Calculated properties

Calculations on B bound to the W vacancy in cubic WN (tungsten mononitride) [Pm-3m] with r2SCAN+rVV10 on rescaled r2SCAN geometries (remark: not checked against measurements) yield a log10 of the vacancies per host atom needed to trap half of the B (100 °C) of -13.9, a log10 of the vacancies per host atom needed to trap half of the B (400 °C) of -8.5 and a log10 of the vacancies per host atom needed to trap half of the B (800 °C) of -5.9.